Computed values

FeCo4Pt5 [Pmmm], (110) surface, 8.6 Å film by HSE06 => near-Fermi-level density of states (DOS, window half-width ≈ 0.2 eV) 0.301 states/eV per atom, spin polarisation near the Fermi level -13.90 %, maximum spin magnetic moment on a single atom 3.674 Bohr magnetons
AuCu2Zn, (110) film, about 9 Å thick ({101} on the underlying tetragonal axes), with Hg for the outermost Au by HSE06 (remark: doubtful) => near-Fermi-level density of states (DOS, window half-width ≈ 0.2 eV) 0.233 states/eV per atom